First-principles data

Compound & System & Functional & d(O_ads–Rh_surf), shortest [Å] & Longest O–C bond in the adsorbed species [Å] & Intra-adsorbate C–H bond length [Å] & Intra-adsorbate O–H bond length [Å] \\
\hline
HCOOH adsorbed on Rh(211) precovered with 5.6 Cl per nm² & 1.07 nm² cell & rev-vdW-DF2 & 2.14 & 1.30 & 1.10 & 1.01 \\